{"compound": "(101) surface of α-cristobalite SiO2 with a single-silanol density of 4.9 nm⁻²", "system": "surface O atom (bonded to Si, and to Sb of the adsorbate; 0.4 Å below the adsorbate-free surface's top heavy atom) beside the adsorbed product of the step O-H* + SbBr3 → O-SbBr2* + HBr, coverage 0.61 per nm²", "method": "r2SCAN ΔSCF on r2SCAN+rVV10 geometries", "remark": "its lab check passed, but had no case like this; the product may have lower forms", "initial-state O 1s chemical shift referenced to the substrate signal [eV]": -0.21}